rev-vdW-DF2 gives the reaction Ru(acac)2(CO)* → Ru(acac)(CO)* + acac* on Ru(10-11) (acac: acetylacetonate) (remark: this method missed its lab check; the barrier may be too low, as DFT didn't follow the whole path) an activation barrier from the adsorbed reactant of 0.54 eV.
r²SCAN gives an In atom (neighbours O at 2.08, 2.10, 2.14, 2.20, 2.46 and 2.61 Å; nearest metal Ga at 3.03 Å; 4.34 Å from the defect) at an O vacancy (charge +1; the missing O was bonded to 2 In and 1 Zn; nearest metals Zn at 1.9 Å, In at 2.3 Å, In at 2.5 Å, Ga at 3.1 Å and Ga at 3.8 Å) in a-InGaZnO4 at a low density of 5.24 g/cm³ (remark: not checked against measurements; a learned potential made the glass; this method's Ga and In couplings were 30 to 70% too small in two measured radicals; the isotropic part lacks core polarization; this form is never the stable one in HSE06) an isotropic ¹¹⁵In hyperfine coupling of 157 MHz, a principal ¹¹⁵In hyperfine value (smallest in size) of 153 MHz, a principal ¹¹⁵In hyperfine value (middle in size) of 154 MHz and a principal ¹¹⁵In hyperfine value (largest in size) of 165 MHz.